DFT results

Calculations on the band of the symmetric C-H stretch of CH3 bonded to Si (3 modes per cell) at the reacting site before the step O-SiMe3* + BCl3 → O-BCl2* + SiMe3Cl (earlier: SiMe3(NMe2) binds at O-H and loses NMe2 as HNMe2) on α-cristobalite SiO2(101) surface with 4.9 single silanol groups per nm² (1.6 nm² cell) with DFT (PBEsol) (remark: such values missed their lab check in r2SCAN+rVV10) yield a harmonic vibrational frequency (intensity-weighted average) of 2945 1/cm.